DFT results

Crystal; Space group; Case; Method; Remark; Isotropic ⁹¹Zr HFCC [MHz]
monoclinic ZrO2; P21/c; Ga on Zr's site next to Ge on Zr's site, charge 0, spin 1/2, about C1 symmetry, nucleus: Zr with 7 O at 2.02 to 2.37 Å, 2.37 Å from the atom with the most spin; DD-PBE0 on HSE06 geometries; "a lower, rearranged state exists; the isotropic part is numerically unsure by about 3 MHz; the isotropic part lacks core polarization"; -5.84